H–Si(100)(2×1) with one Si–H bond per dimer atom, C atom (in C5H7CuO2; bonded to H and 2 C) of the adsorbed product of the step Si-H* + Cu(acac)2 → Si-Cu(acac)* + Hacac, surface coverage 0.85 nm⁻² by PBEsol ΔSCF on r2SCAN+rVV10 geometries (remark: not checked against measurements; the product may have lower forms) -> core-level C 1s binding-energy shift (relative to C bonded to 4 H in gaseous CH4) -2.18 eV